First-principles data

| compound | space group | theory | bulk elastic modulus [GPa] |
|---|---|---|---|
| ZnMn4S5 | I-4m2 | r2SCAN meta-GGA | 63 |
| NiVGe | Pnma | DFT (PBEsol) | 197 |
| IrTiAs | Pnma | r2SCAN+rVV10 | 219 |
| SnCaN₂ | R-3m | r2SCAN meta-GGA | 158 |
| paramelaconite (Cu₄O₃) | - | r2SCAN+rVV10 | 144 |
| Sn₄Ba₃Ge₂ | Pnma | r2SCAN meta-GGA | 27 |
| Ir₂SrAs₂ | I4/mmm | r2SCAN meta-GGA | 98 |
| AlFeIr₂ | P4/mmm | r2SCAN meta-GGA | 253 |